## Ce1 F8 Li2 Y1 [I-4]
r2SCAN+U results
net spin moment: 0.08 Bohr magnetons per atom